Formula & Case & Method & Remark & Removal energy (at the easiest site found, with any ligands taken from the surface) [eV] \\
\hline
originally adsorbate-free (101) facet of anatase TiO$_2$ after an uptake of 3.4 HBr per nm² & removal of one surface atom as H2O(g), 1.16 nm² cell & r2SCAN+rVV10 & not checked against measurements; an upper bound & 1.53 \\